First-principles data

At the the study of adsorption in HSE06+D4 (starting from r2SCAN's structures) level, the (103) surface of Tb2Cu3Ga5 (space group P-4m2, tetragonal) (remark: on one of two sides that nearly tie) shows an adsorption energy of S by HSE06+D4 of -2.35 eV.

According to the study of adsorption in HSE06+D4 (starting from r2SCAN's structures), the (103) surface of Nd2Cu3Ga5 (space group P-4m2) (remark: on one of two sides that nearly tie) has an adsorption energy of S by HSE06+D4 of -2.29 eV.